r²SCAN run on KGaTe2 [I-42d] (remark: doubtful: the cell is unstable against strain in DFT) finished: C11 = 47.81 GPa, C12 = 19.04 GPa, C13 = 15.08 GPa, C33 = 17.64 GPa, C44 = 10.69 GPa
r²SCAN run on InAl₄P₄Sb [R3m, rhombohedral], biaxially strained by +1% in the (0001) plane finished: hole effective mass (harmonic mean over directions) = 0.289 m_e, energy relative to the unstrained structure = 2.346 meV atom⁻¹, average in-plane stress (σxx + σyy)/2 (tensile > 0) = 1.618 GPa
rev-vdW-DF2 run on ordered In₀.₇₅Ga₀.₂₅Se [P3m1, trigonal], uniaxial [11-20] strain of -1.6% finished: atomic volume = 28 Å³/atom
PET-OMat-S (machine-learned potential) run on RuCo₃Ni₃ [R3m, rhombohedral], biaxially strained by +2.25% in the (0001) plane finished: energy relative to the unstrained structure = 14.91 meV atom⁻¹, average in-plane stress (σxx + σyy)/2 (tensile > 0) = 8.915 GPa
DFT-LDA run on LuNi₄Ga₂Al [R-3m, rhombohedral] finished: density of states within about 0.2 eV of the Fermi energy = 0.489 states/eV per atom
GGA-PBEsol run on Sc3CoAg2 [P4/mmm], +1.5% biaxial strain in the (001) plane finished: net magnetic moment μ = 0.1 μB per atom
GGA-PBEsol run on Au5AgP [P4/mmm] finished: formation energy = 0.1 eV atom⁻¹
HSE run on ZrTe3 [P4/mmm] (remark: doubtful: it includes the strain energy of another functional's geometry) finished: formation energy = -0.1 eV atom⁻¹
HSE run on ordered MgS₀.₂₅Se₀.₇₅ [Pmm2, orthorhombic] finished: theoretical min. direct gap = 3.659 eV
GGA-PBEsol run on AgCuAu3Sn3 [P3m1], +3% biaxial strain in the (10-10) plane finished: density of states within about 0.2 eV of the Fermi energy = 0.364 states/eV per atom, average in-plane stress (σxx + σyy)/2 (tensile > 0) = 1.829 GPa
r²SCAN run on Ti₂IrPtNi₂Zn₂ [P-4m2, tetragonal] finished: density = 11.22 g/cm³, mean nearest-neighbor separation = 2.594 angstrom, lattice constant a = 4.322 angstrom, unit cell dimension c = 5.794 angstrom, Zn-site bond length averaged over the 8 nearest neighbours = 2.602 angstrom
PET-OMat-S (machine-learned potential) run on NaGeBiTe₃ [P3m1, trigonal], uniaxial [0001] strain of +1% finished: atomic volume = 32 Å³/atom
r²SCAN run on Cd₂Pb₂SeTe₃ [Fmm2, orthorhombic] finished: average electron effective mass = 0.28 m_e
r2SCAN+rVV10 run on MnGeSe₄ [C2/m, monoclinic], opposite spins on successive (001) layers finished: theoretical energy band gap = 0.0 eV
AK13 run on beta-NaFeO2-type magnesium silicon nitride, 6 GPa finished: average electron effective mass = 0.41 m_e
SevenNet-l3i5 (machine-learned potential) run on CoPt₂PdSi₄ [Pm, monoclinic] finished: atomic volume = 14 Å³/atom
revTPSS run on ordered In₀.₇₅Ga₀.₂₅Te [Pmmm, orthorhombic], uniaxial [010] strain of -2.4% finished: density of states within about 0.2 eV of the Fermi energy = 0.432 states/eV per atom
r2SCAN-L run on cubic CsPbBr3 [Pm-3m] finished: relative total energy (Pnma phase taken as zero) = 28.14 meV atom⁻¹
MACE-MPA-0 (machine-learned potential) run on Cs₂BaO₂ [P-1, triclinic] (remark: without LO-TO splitting) finished: highest optical phonon frequency at Γ = 371 cm-1
rMS-RPBEl run on ZrTeSe [P-3m1, trigonal], at the lattice parameters of PdTeSe finished: density of states within about 0.4 eV of the Fermi energy = 0.358 states/eV per atom
HSE run on Hf₅Ir₄Co [P4/mmm, tetragonal] (remark: not the ground state) finished: theoretical energy band gap = 0.0 eV
GGA-PBEsol run on NiAg₃O₆ [Cmmm, orthorhombic] finished: atomic volume = 12 Å³/atom
GGA-PBEsol run on Co₃Pt₂PdNi₂ [Pmmm, orthorhombic], uniaxial [001] strain of -1.2% finished: reflectance at 589 nm = 71.75 %, index of refraction n for 589 nm light = 2.580, absorption index k at 589 nm = 4.870, index of refraction n for 193 nm light = 1.211, absorption index k at 193 nm = 1.703
r2SCAN+D3(BJ)-ATM run on Ti₂NbRuN₄ [P-6m2, hexagonal] finished: density of states within about 0.2 eV of the Fermi energy = 0.492 states/eV per atom